Simulation summary

SrAg$_{2}$O$_{2}$ (space group P$\bar{3}$m1, No. 164) / HSE06 (remark: without LO-TO splitting) / highest-frequency Γ mode without LO–TO splitting 367 1/cm
Hf$_{2}$GeS$_{4}$Se$_{2}$ (space group Cm, No. 8) / SevenNet-0+D3(BJ) (machine-learned potential) (remark: without LO-TO splitting) / highest-frequency Γ mode without LO–TO splitting 311 1/cm
SrMgAgSn$_{2}$ (space group I$\bar{4}$m2, No. 119), uniaxially strained by -1.5% along [001] / HSE06 (remark: without LO-TO splitting) / highest-frequency Γ mode without LO–TO splitting 237 1/cm
K$_{2}$AuBr$_{2}$Cl$_{2}$ (space group Cmmm, No. 65) / PBEsol (remark: without LO-TO splitting) / highest-frequency Γ mode without LO–TO splitting 266 1/cm
Cu2TeBr6 (space group R-3) / optPBE-vdW (remark: without LO-TO splitting) / highest-frequency Γ mode without LO–TO splitting 188 1/cm
TiGe$_{2}$ (titanium digermanide) (space group I4/mmm, No. 139), with the lattice vectors of WGe$_{2}$ / LDA (remark: without LO-TO splitting) / highest-frequency Γ mode without LO–TO splitting 238 1/cm
Hf$_{4}$C$_{2}$SiSn (space group P$\bar{6}$m2, No. 187) / PET-OMAD-S (machine-learned potential) (remark: without LO-TO splitting) / highest-frequency Γ mode without LO–TO splitting 589 1/cm
α-O (space group C2/m), at 4.5 GPa / rVV10 (remark: without LO-TO splitting) / highest-frequency Γ mode without LO–TO splitting 1509 1/cm